[the study of a defect (r²SCAN, against HSE06's band edges)] monoclinic Zn3TeS2 [No. 9], H_i center: defect formation energy (DFE) with E_F at the center of the band gap, under defect-favoring growth conditions = 1.98 eV